Computed values

| compound | case | functional | remark | molecular E_ads, negative for exothermic adsorption [eV] |
|---|---|---|---|---|
| amorphous Al2O3 with 7.2 OH per nm² | trimethylaluminium adsorbed on a full inhibitor layer of (dimethylamino)trimethylsilane (bound by SiMe3(NMe2) + H* → SiC3H9* + C2H7N; 2.7 per nm²), less one molecule per cell,, 1.11 nm² cell | r2SCAN+rVV10 | not checked against measurements; one patch of a glass that a learned potential made; the slab has a lower form | -1.80 |
| bare Mo(110) surface | MoCl5 adsorbed on a full inhibitor layer of diethyl sulfide (bound by Et2S → C2H5S* + C2H5*; 2.6 per nm²), 1.54 nm² periodic slab model | optB88-vdW//r2SCAN+rVV10 | not checked against measurements; the inhibitors move aside, over an unknown barrier | -4.32 |
| pristine (100) surface of TiN | tetrakis(dimethylamido)hafnium adsorbed on a full inhibitor layer of bis(dimethylamino)dimethylsilane (bound by SiMe2(NMe2)2 → SiC4H12N* + C2H6N*; 1.1 per nm²), 1.78 nm² periodic slab model | rev-vdW-DF2//r2SCAN+rVV10 | not checked against measurements | -0.68 |
| bare W(110) surface | pinacolborane adsorbed, 1.13 nm² periodic slab model | rev-vdW-DF2//r2SCAN+rVV10 | this method missed its lab check on desorption | -1.85 |
| β-Si3N4(0001) with 6.0 OH and 6.0 NH per nm², carrying the product of O-H* + Ru(EtCp)2 → O-Ru(EtCp)* + EtCpH | H2 adsorbed, 1.50 nm² periodic slab model | r2SCAN+rVV10 | not checked against measurements; includes a rearrangement of the surface; the slab has a lower form | -0.45 |
| amorphous SiO2 with 4.1 OH per nm² | C6H6 adsorbed, 1.45 nm² cell | ωB97M-V//r2SCAN+rVV10 | not checked against measurements; one patch of a glass that a learned potential made; the slab has a lower form | -0.70 |
| amorphous TiO2 with 4.1 OH/nm² | HfCl4 adsorbed on a full inhibitor layer of 3-hexyne (bound by hexyne + H* → C6H11*; 2.7 per nm²), 1.46 nm² periodic slab model | rev-vdW-DF2//r2SCAN+rVV10 | not checked against measurements; one patch of a glass that a learned potential made | -1.58 |
| amorphous HfO2 with 6.7 OH/nm² | dichlorobis(cyclopentadienyl)hafnium adsorbed, 1.19 nm² periodic slab model | r2SCAN+rVV10 | not checked against measurements; one patch of a glass that a learned potential made | -1.34 |
| bare Ru(0001) | tricarbonyl(trimethylenemethane)ruthenium adsorbed on a full inhibitor layer of butylamine (bound by BuNH2 → C4H10N* + ½ H2; 2.5 per nm²), 1.57 nm² cell | optB88-vdW//r2SCAN+rVV10 | not checked against measurements; it binds more strongly between the inhibitors | -0.81 |
| hydroxylated hexagonal La2O3(0001), with 10.0 OH per nm² | butanethiol adsorbed, 1.20 nm² cell | rev-vdW-DF2//r2SCAN+rVV10 | not checked against measurements; includes a rearrangement of the surface; the slab has a lower form; the surface has many forms, and lower ones may exist | -0.69 |
| amorphous Ta2O5 with 4.7 OH/nm² | tetrakis(dimethylamido)hafnium adsorbed on a full inhibitor layer of bis(dimethylamino)dimethylsilane (bound by SiMe2(NMe2)2 + H* → SiC4H12N* + C2H7N; 3.1 per nm²), less one molecule per cell,, 1.27 nm² periodic slab model | r2SCAN+rVV10 | not checked against measurements; one patch of a glass that a learned potential made; the slab has a lower form | -0.95 |
| bare Cu(111) surface | tetrakis(dimethylamido)hafnium adsorbed on a full inhibitor layer of 1-hexyne (bound by BuCCH → C6H9* + ½ H2; 6.1 per nm²), 1.48 nm² periodic slab model | rev-vdW-DF2//r2SCAN+rVV10 | not checked against measurements | -0.40 |
| AlN(0001) with 75% of the surface Al atoms bearing NH2 and 25% bearing NH3 | MoOF4 adsorbed, 1.00 nm² periodic slab model | r2SCAN+rVV10 | not checked against measurements; includes a surface proton's move; the polar slab has an unscreened field | -1.13 |
| hydroxylated (-111) surface of monoclinic ZrO2, with 4.5 bridging OH groups per nm² | bis(ethylcyclopentadienyl)ruthenium adsorbed on a full inhibitor layer of acetic acid (bound by AcOH + OH* → C2H3O2* + H2O; 4.5 per nm²), 1.33 nm² periodic slab model | ωB97M-V//r2SCAN+rVV10 | not checked against measurements | -1.11 |